amorphous SiO2 with 4.1 Si-CH3 per nm², C atom (in a molecule with no bond to the surface; bonded to H and 2 N; C-N 1.32 to 1.34 Å) of intact adsorbed 1,2,4-triazole, coverage 0.69 per nm² / r2SCAN on r2SCAN+rVV10 geometries (remark: one small patch, and a learned potential made the glass) / net Bader charge of the carbon atom in the ground state: 1.08 e / Q_Bader of C (final state, incl. core-hole charge): -0.21 e / number of electrons gained by the adsorbate on core-hole formation from Bader analysis, which overestimates the charge transfer: 0.10
Ru(0001), with a quarter layer of O in hcp hollows (2×2), C atom (bonded to O, and to Ru of the surface) of intact adsorbed CO, coverage 0.99 per nm² / r2SCAN on r2SCAN+rVV10 geometries / net Bader charge of the carbon atom in the ground state: 0.94 e / Q_Bader of C (final state, incl. core-hole charge): 0.26 e / number of electrons gained by the adsorbate on core-hole formation from Bader analysis, which overestimates the charge transfer: 1.07
pristine (0001) facet of α-phase Al2O3, C atom (bonded to 3 H and C; 2.5 Å above the adsorbate-free surface's top heavy atom; one of 2 alike) of intact adsorbed AlEt3, coverage 0.73 per nm² / r2SCAN on r2SCAN+rVV10 geometries (remark: at best metastable, as a reacted form is lower) / net Bader charge of the carbon atom in the ground state: -0.04 e / Q_Bader of C (final state, incl. core-hole charge): -1.11 e / number of electrons gained by the adsorbate on core-hole formation from Bader analysis, which overestimates the charge transfer: 0.12 / spread of the C 1s initial-state shifts across like atoms (highest minus lowest): 0.31 eV
Si(100)(2×1) with 0.5 ML OH and 0.5 ML H paired on each dimer, with OH confined to one side of the row, C atom (in a molecule with no bond to the surface; bonded to 3 H and N; one of 2 alike) of intact adsorbed SiMe3(NMe2), coverage 0.85 per nm² / r2SCAN on r2SCAN+rVV10 geometries / net Bader charge of the carbon atom in the ground state: 0.32 e / Q_Bader of C (final state, incl. core-hole charge): -0.78 e / number of electrons gained by the adsorbate on core-hole formation from Bader analysis, which overestimates the charge transfer: 0.08 / spread of the C 1s initial-state shifts across like atoms (highest minus lowest): 0.21 eV
bare m-HfO2(001) surface, C atom (bonded to 3 H and C) of intact adsorbed acetic acid, coverage 0.95 per nm² / r2SCAN on r2SCAN+rVV10 geometries (remark: the surface is metastable, as it has a lower form; at best metastable, as a reacted form is lower; a bond of the surface opens) / net Bader charge of the carbon atom in the ground state: 0.04 e / Q_Bader of C (final state, incl. core-hole charge): -1.07 e / number of electrons gained by the adsorbate on core-hole formation from Bader analysis, which overestimates the charge transfer: 0.21
4H-silicon carbide [P63mc], Cl_C-V_Si associate, 4H polytype, charge -1, on the Si site with 4 C at 1.88 to 1.89 Å and the C site with 4 Si at 1.88 to 1.90 Å, atom: C with 3 Si at 1.78 to 1.79 Å, 2.1 Å from the defect / r2SCAN / net Bader charge on C in the ground state: -2.62 e / Bader charge difference Δq of C (defective minus pristine crystal): 0.11 e
bare Mo(110), C atom (in C2H6Al; bonded to 3 H and Al) of reacted AlMe2Cl (split into C2H6Al (on Mo) and Cl (on Mo)), coverage 0.89 per nm² / r2SCAN on r2SCAN+rVV10 geometries (remark: other products may be lower) / net Bader charge of the carbon atom in the ground state: -0.77 e / Q_Bader of C (final state, incl. core-hole charge): -1.34 e / number of electrons gained by the adsorbate on core-hole formation from Bader analysis, which overestimates the charge transfer: 0.74
clean (100) surface of TiN, C atom (bonded to O and Co, and to Ti of the surface) of intact adsorbed CoCp(CO)2, coverage 0.86 per nm² / r2SCAN on r2SCAN+rVV10 geometries (remark: partly dissociated, with a bond stretched by over 18%) / net Bader charge of the carbon atom in the ground state: 0.76 e / Q_Bader of C (final state, incl. core-hole charge): 0.12 e / number of electrons gained by the adsorbate on core-hole formation from Bader analysis, which overestimates the charge transfer: 0.88
clean (110) surface of NiAl, C atom (in CF2; bonded to 2 F, and to Ni of the surface) of reacted CF3 (split into CF2 (on Ni) and F (on Al)), coverage 1.08 per nm² / r2SCAN on r2SCAN+rVV10 geometries (remark: other products may be lower) / net Bader charge of the carbon atom in the ground state: 1.19 e / Q_Bader of C (final state, incl. core-hole charge): 0.41 e / number of electrons gained by the adsorbate on core-hole formation from Bader analysis, which overestimates the charge transfer: 1.21
bare Ir(111) slab, C atom (in C2H6ClSi; bonded to 3 H and Si; one of 2 alike) of reacted SiMe2Cl2 (split into C2H6ClSi (on Ir) and Cl (on Ir)), coverage 0.98 per nm² / r2SCAN on r2SCAN+rVV10 geometries (remark: other products may be lower) / net Bader charge of the carbon atom in the ground state: -0.76 e / Q_Bader of C (final state, incl. core-hole charge): -1.42 e / number of electrons gained by the adsorbate on core-hole formation from Bader analysis, which overestimates the charge transfer: 0.64
amorphous Si3N4 (NH2: 4.3 nm⁻², NH: 4.3 nm⁻²), C atom (bonded to H, 2 C and Zr; one of 5 alike) of intact adsorbed ZrCp(NMe2)3, coverage 0.86 per nm² / r2SCAN on r2SCAN+rVV10 geometries (remark: one small patch, and a learned potential made the glass; the surface is metastable, as it has a lower form; partly dissociated, with a bond stretched by over 18%; a bond of the surface opens) / net Bader charge of the carbon atom in the ground state: -0.20 e / Q_Bader of C (final state, incl. core-hole charge): -1.26 e / number of electrons gained by the adsorbate on core-hole formation from Bader analysis, which overestimates the charge transfer: 0.11 / spread of the C 1s initial-state shifts across like atoms (highest minus lowest): 0.22 eV